{"compound": "clean (110)-oriented RuAl surface", "system": "surface Ru atom (bonded to 6 Al and 4 Ru, and to Al of the adsorbate; level with the adsorbate-free surface's top heavy atom) beside reacted AlCl3 (split into AlCl2 (on Ru) and Cl (on Al and Ru)), θ = 1.00 nm⁻²", "method": "PBEsol ΔSCF on r2SCAN+rVV10 geometries", "remark": "its lab check passed, but had no case like this; its calibration, in a metal, may not carry over; other products may be lower", "core-level Ru 3d5/2 binding energy (from the Fermi level, calibrated to one measured line) [eV]": 278.73}
{"compound": "amorphous 5:1:6 indium-gallium-zinc oxide", "system": "In atom (bonded to 4 O and 1 H; to 4 O without the defect; 1.87 Å from the defect) at an O vacancy holding two H (charge +2; as one H on metal and a hydroxyl; the missing O was bonded to 2 In and 1 Ga; nearest metals Ga at 1.7 Å, In at 2.1 Å, Zn at 3.2 Å, In at 3.3 Å and Zn at 3.4 Å)", "method": "r2SCAN", "remark": "such values missed their lab check, which had only other elements; a learned potential made the glass", "quadrupole coupling C_Q of ¹¹⁵In [MHz]": -214, "field-gradient asymmetry η": 0.56}